First-principles data

Crystal & Symmetry & Theory & E$_g$ (r2SCAN+SOC) [eV] \\
\hline
Sr6N3HI2 & P-3m1 & r2SCAN + spin-orbit coupling & 2.25 \\
LiHgRhF6 & P-31c & r2SCAN + spin-orbit coupling & 1.83 \\
tetragonal K$_4$NaCuO$_2$S & P4/mmm & r2SCAN + spin-orbit coupling & 1.51 \\
orthorhombic YZn$_3$As$_3$ & Pnma & r2SCAN + spin-orbit coupling & 0.26 \\
tetragonal KBaPaO$_4$ & I4mm & r2SCAN + spin-orbit coupling & 3.22 \\
rhombohedral PaOSBr & R3m & r2SCAN + spin-orbit coupling & 1.42 \\
PdBr3 & C2/c & r2SCAN + spin-orbit coupling & 0.48 \\
triclinic C$_{13}$H$_{10}$N$_2$O$_2$ & P$\bar{1}$ & r2SCAN + spin-orbit coupling & 3.22 \\
rhombohedral Ac$_2$ZrP$_2$N$_6$ & R$\bar{3}$m & r2SCAN + spin-orbit coupling & 1.95 \\
triclinic MgBr$_6$ & P$\bar{1}$ & r2SCAN + spin-orbit coupling & 1.57 \\
SrCaSi & F-43m & r2SCAN + spin-orbit coupling & 0.64 \\
Cs2TeI2Cl4 & I4/mmm & r2SCAN + spin-orbit coupling & 1.73 \\
rhombohedral Pt$_3$TeS$_8$ & R$\bar{3}$m & r2SCAN + spin-orbit coupling & 0.32 \\
cubic ordered MgSe$_{0.75}$S$_{0.25}$ & Pm$\bar{3}$m & r2SCAN + spin-orbit coupling & 2.49 \\
monoclinic YAg$_3$Sc$_2$S$_6$ & C2/m & r2SCAN + spin-orbit coupling & 1.92 \\
triclinic C$_8$H$_{16}$Cl$_2$N$_2$OPtS & P$\bar{1}$ & r2SCAN + spin-orbit coupling & 2.97 \\
monoclinic K$_3$SnTe$_3$ & P2$_1$/c & r2SCAN + spin-orbit coupling & 1.55 \\
rhombohedral K$_4$TlLa$_3$S$_8$ & R$\bar{3}$m & r2SCAN + spin-orbit coupling & 0.73 \\
triclinic C$_5$H$_4$O$_2$N$_4$ & P$\bar{1}$ & r2SCAN + spin-orbit coupling & 3.34 \\
rhombohedral BaCaBiBr & R$\bar{3}$m & r2SCAN + spin-orbit coupling & 1.77 \\
monoclinic C$_7$H$_4$O$_3$S & P2$_1$/c & r2SCAN + spin-orbit coupling & 3.43 \\
cubic BaSrHfZrO$_6$ & F$\bar{4}$3m & r2SCAN + spin-orbit coupling & 3.97 \\
C9H13ClO4 & P21 & r2SCAN + spin-orbit coupling & 4.08 \\
C14H19NO3S & P-1 & r2SCAN + spin-orbit coupling & 4.11 \\